Computed values

Calculations on a surface Zn atom (bonded to 4 O; 1.3 Å below the adsorbate-free surface's top heavy atom) beside the adsorbed product of the step O-Sn(OMe)3* + H2O → O-Sn(OH)(OMe)2* + MeOH (earlier: Sn(OMe)4 monomer binds at O-H and loses OMe as MeOH) on hydroxylated wurtzite ZnO(0001), with 5.6 bridging OH per nm² (coverage 0.92 per nm²) with r2SCAN+rVV10 (remark: the slab has an unscreened polarization field; the product may have lower forms) yield a shortest Zn–O bond of 1.96 Å and a longest Zn–O bond of 2.13 Å.